DFT results

Crystal, Symmetry, Case, Method, Remark, Formation energy E_f [eV]
orthorhombic BaHg2, Imma, "neutral Ba vacancy defect (Vac_Ba), 24-atom host supercell, Ba-rich regime", HSE06, doubtful: it includes the strain energy of another functional's geometry, 2.28